AsTe2 [P-3m1] by GGA-PBEsol (remark: doubtful) => average electron speed at the Fermi level 9.355 10⁵ m/s
Mn-Ir compound Mn3Ir [Pm-3m] by LDA (remark: doubtful) => average electron speed at the Fermi level 3.212 10⁵ m/s
SnGe [C2/m] by PBEsol+SOC (remark: doubtful) => average electron speed at the Fermi level 8.597 10⁵ m/s
La-Y-Ag-Cu compound LaYAgCu [P4mm] by BEEF-vdW (remark: doubtful) => average electron speed at the Fermi level 3.585 10⁵ m/s